First-principles data

formula; theory; remark; Em^[001] (Fe interstitial/interstitialcy) [eV]
Fe diffusion along the Σ5 (210)[001] symmetric tilt grain boundary in fcc Cu; RPBE; the same calculation in r2SCAN missed its lab check; 0.66